First-principles data

At the r²SCAN+rVV10 level, a surface Ir atom (bonded to 9 Ir, and to Cl of the adsorbate; level with the adsorbate-free surface's top heavy atom; one of 3 alike) beside the adsorbed product of the step TiCl4 → TiCl3* + Cl* on bare Ir(111) (coverage 0.98 per nm²) (remark: the product may have lower forms) shows a shortest Ir–Ir bond of 2.63 Å, a length of the longest iridium–iridium bond of 2.80 Å and an interatomic distance of the Ir-Cl bond (substrate to adsorbate) of 2.52 Å.